Calculations on the transition state of the gas-phase protolysis NbCl5 + N2H4 → Nb(NH2NH)Cl4 + HCl (singlet path, step 2 of 2) with ωB97X-D3(BJ) yield a niobium–chlorine distance for the bond that the reaction cleaves of 4.02 Å, a Nb–Cl Mayer BO (bond cleaved in the reaction) of 0.05, a hydrogen–nitrogen distance for the bond that the reaction cleaves of 1.16 Å, a H–N Mayer BO (bond cleaved in the reaction) of 0.58, a Nb–N separation for the bond created by the reaction of 2.14 Å and a Mayer bond order of the Nb–N bond formed in the reaction of 1.29.
With DD-RSH-CAM, we obtain for interstitial Zn in zinc-blende InP in F-43m (remark: this charge state isn't settled) a shortest Zn–P separation, defect charge +2 of 2.49 Å.